Simulation summary

Q: What does PET-MAD-S 1.6 (machine-learned potential) give for W<sub>3</sub>Ta (space group P2/m, #10)?
A: The E<sub>f</sub> is -0.1 eV per atom.

Task: estimate the LDA result for HfZrN2 (space group P4/nmm) (remark: doubtful: it includes the strain energy of another functional's geometry).
Answer: E<sub>f</sub> -2.4 eV per atom

Q: What does WC give for AuAg2AsS4 (space group P-42m)?
A: The E<sub>f</sub> is 0.0 eV per atom.

Task: estimate the PBEsol result for ordered PtSn<sub>0.5</sub>Si<sub>0.5</sub> (space group Pmn2<sub>1</sub>, #31).
Answer: E<sub>f</sub> -0.6 eV per atom

Q: What does PBEsol give for Mg2GeZnS4 (space group P4mm, tetragonal)?
A: The E<sub>f</sub> is -0.9 eV per atom.

Q: What does PET-OMat-S (machine-learned potential) give for YFe<sub>2</sub>Si<sub>2</sub> (space group I4/mmm, #139)?
A: The E<sub>f</sub> is -0.7 eV per atom.

Task: estimate the WC result for Nb<sub>2</sub>CN (space group P3m1, #156) (remark: doubtful: it includes the strain energy of another functional's geometry).
Answer: E<sub>f</sub> -0.4 eV per atom

Q: What does PBEsol give for PbSrTi<sub>2</sub>O<sub>6</sub> (space group Fm-3m, #225)?
A: The E<sub>f</sub> is -2.8 eV per atom.

Task: estimate the PBE+U result for NaTl<sub>2</sub>CrF<sub>6</sub> (space group Fm-3m, #225).
Answer: E<sub>f</sub> -2.7 eV per atom

Q: What does PBE give for ordered Cs<sub>0.5</sub>Rb<sub>0.5</sub>Cl (space group P4/mmm, #123)?
A: The E<sub>f</sub> is -1.9 eV per atom.

Task: estimate the r²SCAN result for WTeReSe9 (space group P3m1) (remark: doubtful: it includes the strain energy of another functional's geometry).
Answer: E<sub>f</sub> 0.2 eV per atom

Task: estimate the PW91 result for Mo<sub>6</sub>SbSe<sub>8</sub> (space group R-3, #148) (remark: doubtful: it includes the strain energy of another functional's geometry).
Answer: E<sub>f</sub> -0.4 eV per atom